PBEsol gives B3In3PSb5 (Pmm2, No. 25) an energy of formation of 0.62 eV per atom.
r2SCAN predicts that GeLaN2O2Sc (P3m1, No. 156) has an energy of formation of -1.84 eV per atom.
PBEsol gives CuLu3Se7Si (P63, No. 173) an energy of formation of -1.24 eV per atom.
PBEsol predicts that FeHf2NiO6 (R3, No. 146) (remark: doubtful: two programs disagree under PBEsol) has an energy of formation of -2.39 eV per atom.